DFT results

cubic Cu [Fm-3m], decohesion at a (111) layer of indium atoms substituting for copper, indium sheet concentration 9.04/nm², equivalent to 1 in every 2 primitive planar cells, neutral supercell, split at an interlayer distance of 2.06 Å; PBEsol on rescaled r²SCAN geometries (remark: not checked against measurements); change in unrelaxed cleavage energy per In atom with respect to the pristine crystal -0.90 eV; maximum traction under rigid separation (estimated at the r2SCAN peak-traction opening) 14.6 GPa; relative change in peak traction compared with the pure crystal, estimated at the r2SCAN peak opening -38.0 %